Computed values

gallium nitride (GaN) (+0.5% equibiaxial strain in (0001)) was studied in PBE, where its E(ε) − E(0) equals 0.749 meV/atom and its average in-plane normal stress (+ tensile, − compressive) equals 1.973 GPa.